DFT (HSE06) predicts that In3MoO6 (space group P1) has a HSE06 band gap before the G0W0 quasiparticle correction of 0.76 eV. DFT (r2SCAN) predicts that FeNiAs (space group P4/nmm) has a volume per atom of 13 Å³ per atom. DFT (r2SCAN) predicts that ZrMnSb (space group F-43m) has a total magnetic moment per atom of 0.7 μB per atom. PBEsol+DMFT at 600 K with a fixed double counting, paramagnetic gives VPdSi (space group Pnma) (double counting: fixed, bands: pbesol, kelvin: 600) an energy gap from paramagnetic DMFT of 0.0 eV, a m*/m_band (DMFT) of 1.73, a Sommerfeld coefficient γ per formula unit from DMFT of 9.3 mJ/(mol K²), a max. long-lived local moment mz (DMFT, PM phase) of 0.83 μ_B and a largest equal-time local moment along one axis in DMFT of 2.12 μ_B. DFT (r2SCAN) predicts that Mn2FeBe (space group Imm2) has a formation energy per atom of 0.0 eV atom⁻¹. DFT (r2SCAN) gives Mn3FeTe6(0001) (space group P-31c) a surface energy σ of 0.3 J m⁻². PBEsol+DMFT at 600 K gives RuO3 (space group R-3c) (double counting: following, bands: pbesol, kelvin: 600) a smaller of the magnetic-ion shares of the valence and conduction band edge states in DMFT, taken as 0 when no gap exists or a wide band sets it of 0.00 %. r²SCAN+rVV10 gives NaCuTe (space group F-43m) (temperature: 300) a lattice thermal conductivity along the c axis at 300 K (BTE, r2SCAN) of 0.86 W/mK.